When an O atom (bonded to 2 Ga and 2 Zn; 3.66 Å from the defect) at interstitial H (charge -1; as a hydroxyl; nearest metals Ga at 2.5 Å, Zn at 2.5 Å, In at 2.7 Å, Zn at 3.0 Å and In at 3.1 Å) in amorphous InGaZnO4 of low density (5.24 g/cm³) is calculated with HSE06 on r²SCAN geometries (remark: such values missed their lab check; a learned potential made the glass; it may ionize in a larger cell; metals trap two of the electrons, and in HSE06 such forms are almost never as stable as charge +1; includes a lasting rearrangement of the glass), the oxygen-17 quadrupolar coupling C_Q is -3.51 MHz.